With PBEsol ΔSCF on r²SCAN+rVV10 geometries, we obtain for an F atom (bonded to Hf of the surface; accepting 2 H bonds from O) of reacted HF (split into F (on Hf) and H (on O)) on hydroxylated m-HfO<sub>2</sub>(-111) termination (per nm²: 2.3 terminal OH, 2.3 μ-OH, 2.3 H<sub>2</sub>O) (θ = 0.76 nm⁻²) (remark: its lab check passed, but had no case like this; other products may be lower) a core-level F 1s binding energy (from the vacuum level of the adsorbate-free surface, calibrated to one measured line) of 689.46 eV.